Compound & Symmetry & Theory & Calculated direct band gap [eV] \\
\hline
Mg2Ta2O7 & C2/m & HSE03+SOC & 5.528 \\